Computed values

RPBE ΔSCF on r2SCAN+rVV10 geometries run on bare Ir(111), Ge atom (in GeH3; bonded to 3 H, and to Ir of the surface) of the adsorbed product of the step GeH4 → GeH3* + H*, coverage 0.98 per nm² (remark: not checked against measurements; a 3p hole stands in for the 3d one; the product may have lower forms) finished: ΔBE(Ge 3d5/2) vs. Ge bonded to 4 H in gas-phase GeH4, after adding the work function Φ of the adsorbate-free surface = -2.76 eV
HSE06 ΔSCF on r2SCAN+rVV10 geometries run on silanol-terminated SiO2 (α-cristobalite, (101) face) with 4.9 single ≡Si–OH sites per nm², Ge atom (in C6H20GeHfN3O3; bonded to 3 O, and to O of the surface) of the adsorbed product of the step Ge-O-H* + Hf(NMe2)4 → Ge-O-Hf(NMe2)3* + HNMe2 (earlier: GeCl4 binds at O-H and loses Cl as HCl, then H2O replaces the grafted group's Cl with OH, releasing HCl (three times)), adsorption density 0.61 nm⁻² (remark: not checked against measurements; a 3p hole stands in for the 3d one; the product may have lower forms) finished: Ge 3d5/2 binding energy shift relative to Ge bonded to 4 Cl in gas-phase GeCl4 = -2.12 eV
r2SCAN ΔSCF on r2SCAN+rVV10 geometries run on bare Ru(0001) surface, Ge atom (in GeH; bonded to H, and to 3 Ru of the surface) of reacted GeH4 (split into GeH (on Ru) and 3 × H (on Ru)), adsorption density 0.99 nm⁻² (remark: not checked against measurements; a 3p hole stands in for the 3d one; other products may be lower) finished: ΔBE(Ge 3d5/2) vs. Ge bonded to 4 H in gas-phase GeH4, after adding the work function Φ of the adsorbate-free surface = -3.17 eV, Ge 3d5/2 BE shift due to initial-state effects, relative to Ge with bonds to 4 H in GeH4 vapor, with the adsorbate-free surface's WF added = 0.75 eV, core-hole screening part of ΔEB(Ge 3d5/2) relative to Ge coordinated by 4 H in GeH4(g), with the adsorbate-free work function Φ added = -3.92 eV
PBEsol ΔSCF on r2SCAN+rVV10 geometries run on bare (010) surface of NiSi (space group Pnma, b < a and b < c), Ge atom (in Cl2Ge; bonded to 2 Cl, and to Ni of the surface) of reacted GeCl4 (split into Cl3Ge (on Ni and Si) and Cl (on Si)), adsorption density 0.89 nm⁻² (remark: not checked against measurements; the thin slab distorts; the surface is metastable, as it has a lower form; a 3p hole stands in for the 3d one; other products may be lower) finished: ΔBE(Ge 3d5/2) vs. Ge bonded to 4 Cl in gas-phase GeCl4, after adding the work function Φ of the adsorbate-free surface = -4.11 eV